| Compound | Space group | Case | Functional | Remark | Result |
|---|---|---|---|---|---|
| Nb2Mn3Pd | P63/mmc | Li substituting for Pd, 1 in 6 | TM | doubtful: the average over energy may be far from the value at the Fermi level itself, and can even change the other way | electronic density of states near the Fermi level (within about 0.4 eV) 0.949 states/eV per atom |
| In6NP4As | R3, No. 146 | - | DFT-HSE06 | - | computed band gap 0.4 eV |
| Mg2Ir5AlB2 | P4/mbm, No. 127 | Mg_Ir⁰ center (4-fold site), 40-atom supercell | HISS | - | electronic density of states near the Fermi level (within about 0.4 eV) 0.171 states/eV per atom |
| Mg3ZnO4 | C2/c | neutral Zn-on-Mg antisite (site 2 of 2), 32-atom cell | DSH | - | computed largest energy gap near the Fermi level 6.586 eV; computed highest occupied to lowest unoccupied eigenvalue gap 6.586 eV |
| Nb3Al8 | C2/m | (100) surface, 9.2 Å film | vdW-DF2 | - | electron work function 3.8 eV |
| ZrTe3 | - | sheet | DFT-HSE06 | doubtful | electron work function 5.0 eV |
| Ti2Pt3(001) slab | Cmcm, No. 63 | slab thickness = 4.6 Å | DFT-PBEsol | - | electronic density of states near the Fermi level (within about 0.2 eV) 0.818 states/eV per atom |
| Ni8P | I4/mmm, No. 139 | - | DFT-r2SCAN | doubtful | G_Hill 85.01 GPa; polycrystalline Young's modulus (Hill) 225.8 GPa; stiffness matrix element C11 372.3 GPa; stiffness matrix element C12 106.2 GPa; stiffness matrix element C13 180.1 GPa; stiffness matrix element C33 291.9 GPa |